First-principles data

With r2SCAN+rVV10, we obtain for P42/mnm GeO2(100) on C2/m In2Si2O7(110) a work of separation of 0.30 J/m², a shortest distance across of 2.51 Å and an interface dipole of -0.36 eV.
With r2SCAN+rVV10, we obtain for I4/mmm MoSi2(001) on I-4 ZnIn2Se4(100) a shortest distance across of 2.30 Å and an interface dipole of -0.68 eV.
Calculations on Ta2O5(100) [C2/c]/SnNb2O6(100) [C2/c] with r2SCAN+rVV10 with HSE06 band edges yield a valence offset (film less substrate) of -2.83 eV and a conduction offset (film less substrate) of -0.63 eV.
With r2SCAN+rVV10, we obtain for Ti(0001) [P63/mmc]/HfGeO4(001) [I41/a] a shortest distance across of 1.94 Å and an interface dipole of 0.39 eV.
With r2SCAN+rVV10, we obtain for a Pt(001)/TiSi(210) stack a spacing of 1.44 Å.
With r2SCAN+rVV10, we obtain for a Ca(111)/Li2SiO3(100) stack a spacing of 2.13 Å.
Calculations on amorphous La0.8Al0.2O1.29N0.14 on 4H-SiC with dielectric-dependent PBE0 (remark: a learned potential made the glass) yield a calculated insulator gap of 4.171 eV.
Calculations on Fm-3m Rh(100) on Pnma SrSnO3(010) with r2SCAN+rVV10 yield a shortest distance across of 2.12 Å and an interface dipole of 0.62 eV.